With a mean-field microkinetic model on rev-vdW-DF2 (worse than guessing on published processes), we obtain for thermal atomic layer deposition of iridium from [Ir(C₂H₄)₂(acac)] and O₃ on the Ir(211) surface (doses: 10 Pa for 2 s then 100 Pa for 10 s, with 5 s purges, acac: acetylacetonate) (remark: this model missed its lab check; every site acts as a step edge in the model; the model has no sink for the precursor's carbon, so any that stays limits growth; no sign that the precursor is stable; crowding rests on a rough rule; the precursor may go on decomposing, so the real window may end far lower; the film may be impure; near this end, the outcome rests on a by-product's vapour pressure, which is very unsure; near this end, etching may be this functional's error) an upper edge of the ALD window within the scanned range of 50 to 400 °C of 375 °C.